Compound	Symmetry	Functional	Calculated band gap [eV]
Hf2TiSe6	C2/m	HSE06+D3	0.67